Q: What does DFT-r2SCAN give for AuCu$_2$Sc$_3$ (space group No. 123)?
A: The V$_{zz}$(Cu) is 0.76 ×10²¹ V/m², the η$_Q$(Cu) is 0.00, the absolute value of the nuclear quadrupole coupling constant of copper is 4.06 MHz and the highest Cu NQR frequency is 2.03 MHz.

Q: What does DFT-r2SCAN give for ZnCuCaGe$_2$ (space group No. 119)?
A: The V$_{zz}$(Ca) is 0.52 ×10²¹ V/m², the η$_Q$(Ca) is 0.00, the absolute value of the nuclear quadrupole coupling constant of calcium is 0.518 MHz, the highest Ca NQR frequency is 0.111 MHz, the V$_{zz}$(Cu) is -1.41 ×10²¹ V/m² and the η$_Q$(Cu) is 0.00.